Task: estimate the r²SCAN+rVV10 result for a sheet of α-SnO (space group P4/nmm) (5 layers).
Answer: electron affinity χ 3.9 eV
Measurements on SnO (P4/nmm) find an electron affinity of 3.8 eV (printed film about 4 nm thick, UPS).

Task: estimate the HSEsol result for ScYO3 (space group R3c, #161).
Answer: computed largest gap near E_F 6.221 eV and computed energy separation between the highest filled and lowest empty states 6.221 eV
In experiments on ScYO3 (amorphous), the band gap is 6.0 eV (film).

Q: What does DFT (r2SCAN) give for SrCu2Sb2 (100) (space group P4/nmm, #129) (11.3 Å film)?
A: The work function is 4.0 eV.

Task: estimate the DFT-PBEsol result for half-Heusler MnNiAs.
Answer: computed E_gap 0.0 eV